Formula  Space group  Case  Method  Remark  Result
Al19Ga5Fe7  Pm  (100) slab, nonmagnetic calculation  DFT (r2SCAN)  may be polar  surface energy 1.6 J/m²
WZr2ZnO8  P-1  -  hybrid DFT (HSE06)  -  computed E_gap 4.3 eV